rev-vdW-DF2 gives Mo bulk self-diffusion (remark: the same calculation in r2SCAN missed its lab check) an energy required to form a Mo vacancy of 2.86 eV and a SIA formation energy of Mo of 7.53 eV.